Computed values

Q: What does HSE06 give for the zinc-zirconium pair (Zn_Al–Zr_Al) in wurtzite aluminum nitride (charge -1, spin 1/2, about Cs symmetry, nucleus: Al with 4 N at 1.82 to 1.90 Å, 3.14 Å from the atom with the most spin, mean of 2 alike) (remark: the isotropic part lacks core polarization)?
A: The isotropic component of the aluminum-27 hyperfine interaction is 4.05 MHz and the ²⁷Al anisotropic hyperfine constant b (A∥ = a + 2b) is 0.94 MHz.